Calculated properties

CaPtN in #131 ((110) biaxial strain, ε_∥ = +4.5%, ε_⊥ = 0) was studied in PBEsol, where its density of states N(E) averaged over approximately E_F ± 0.2 eV equals 0.317 states/eV per atom, its elastic strain energy equals 44.32 meV atom⁻¹ and its avg. in-plane stress (+ = tension) equals 8.646 GPa.

Within r2SCAN, Ba2N2F in C2/c (+2% biaxial strain in the (001) plane, other dimensions held) is found to have a density of states N(E) averaged over approximately E_F ± 0.2 eV of 0.387 states/eV per atom, an elastic strain energy of 3.822 meV atom⁻¹ and an avg. in-plane stress (+ = tension) of 1.327 GPa.

SrRuIrGa2 in #119 was studied in HSE06, where its density of states N(E) averaged over approximately E_F ± 0.2 eV equals 0.527 states/eV per atom.

In3GaTe6 in R3 was studied in TASK, where its density of states N(E) averaged over approximately E_F ± 0.2 eV equals 0.122 states/eV per atom.

Y2Fe4Si3Ge in #38 (-2.4% equibiaxial strain in (001)) was studied in HSE06, where its density of states N(E) averaged over approximately E_F ± 0.2 eV equals 0.417 states/eV per atom, its elastic strain energy equals 19.23 meV atom⁻¹ and its avg. in-plane stress (+ = tension) equals -8.660 GPa.

MgLaPd2Ga in #119 was studied in rev-vdW-DF2, where its density of states N(E) averaged over approximately E_F ± 0.2 eV equals 0.573 states/eV per atom.

Ta3Au2 in I4/mmm was studied in mBEEF, where its density of states N(E) averaged over approximately E_F ± 0.2 eV equals 0.590 states/eV per atom.

Within PBEsol, TaRu3Si2 in #123 is found to have a density of states N(E) averaged over approximately E_F ± 0.2 eV of 0.547 states/eV per atom, an intraband plasma frequency ω_p (isotropic average) of 5.651 eV, an unscreened plasma energy in the basal plane of 6.597 eV, an intraband plasma frequency ω_p (E ∥ c) of 2.959 eV, a direction-averaged ρλ of 9.346 10⁻¹⁶ Ω m² and a ρλ perpendicular to the c-axis of 6.841 10⁻¹⁶ Ω m².

Nb4C3 in I4/mmm (on the lattice of W4C3) was studied in MS1, where its density of states N(E) averaged over approximately E_F ± 0.2 eV equals 0.378 states/eV per atom.

Within HSE06, VCoGe in P63/mmc (-2.4% biaxial strain in the (0001) plane, other dimensions held) (remark: doubtful: the average over energy may be far from the value at the Fermi level itself, and can even change the other way) is found to have a density of states N(E) averaged over approximately E_F ± 0.2 eV of 0.696 states/eV per atom.

Within HSE06, Rh7Ga in Fm-3m is found to have a density of states N(E) averaged over approximately E_F ± 0.2 eV of 0.805 states/eV per atom.

C54 TiSi2 in #70 (-1.2% uniaxial deformation along [100]) was studied in r2SCAN, where its density of states N(E) averaged over approximately E_F ± 0.2 eV equals 0.346 states/eV per atom, its elastic strain energy equals 1.989 meV atom⁻¹ and its uniaxial stress (+ tensile, − compressive) equals -4.030 GPa.

Within LDA, Mo2Co2PtNi in #123 is found to have a density of states N(E) averaged over approximately E_F ± 0.2 eV of 0.948 states/eV per atom.

Sn2Si7C in #160 ((0001) biaxial strain, ε_∥ = +1.5%, ε_⊥ = 0) was studied in HSE06, where its density of states N(E) averaged over approximately E_F ± 0.2 eV equals 0.035 states/eV per atom, its elastic strain energy equals 6.266 meV atom⁻¹ and its avg. in-plane stress (+ = tension) equals 3.177 GPa.

Within r2SCAN+D3(BJ)-ATM, CdIr2Sn2 in #164 is found to have a density of states N(E) averaged over approximately E_F ± 0.2 eV of 0.359 states/eV per atom.

Within HSE06, La2NiAg in #160 is found to have a density of states N(E) averaged over approximately E_F ± 0.2 eV of 0.717 states/eV per atom and a Fermi-surface average of v_F of 3.666 10⁵ m/s.

Within OFR2, VRu2 in #71 (+1.6% equibiaxial strain in (100)) is found to have a density of states N(E) averaged over approximately E_F ± 0.2 eV of 1.355 states/eV per atom, a Fermi-surface average of v_F of 3.223 10⁵ m/s, an elastic strain energy of 9.479 meV atom⁻¹ and an avg. in-plane stress (+ = tension) of 7.487 GPa.

Within LDA, AuSn in P21/m is found to have a density of states N(E) averaged over approximately E_F ± 0.2 eV of 0.432 states/eV per atom and a Fermi-surface average of v_F of 9.906 10⁵ m/s.

Within r2SCAN+D3(BJ)-ATM, Ag5Sn in #155 is found to have a density of states N(E) averaged over approximately E_F ± 0.2 eV of 0.268 states/eV per atom.

Within HSEsol, CaAg2Si2 in #139 is found to have a density of states N(E) averaged over approximately E_F ± 0.2 eV of 0.245 states/eV per atom.

Zr2TiAuN in P4/mmm was studied in WC, where its density of states N(E) averaged over approximately E_F ± 0.2 eV equals 0.690 states/eV per atom, its spin polarization near E_F equals 8.42 % and its largest local magnetic moment (spin contribution) equals 0.299 μB.

Within HISS, ZrSi2CGe2 in #44 (-3% equibiaxial strain in (100)) is found to have a density of states N(E) averaged over approximately E_F ± 0.2 eV of 0.111 states/eV per atom and an avg. in-plane stress (+ = tension) of -6.798 GPa.

Within vdW-DF2, TaPt8 in I4/mmm (+0.8% uniaxial strain along [100]) is found to have a density of states N(E) averaged over approximately E_F ± 0.2 eV of 1.016 states/eV per atom, an elastic strain energy of 0.400 meV atom⁻¹ and a uniaxial stress (+ tensile, − compressive) of 0.993 GPa.

Ba2Hg3Ga in #25 was studied in r2SCAN (remark: doubtful), where its density of states N(E) averaged over approximately E_F ± 0.2 eV equals 0.531 states/eV per atom.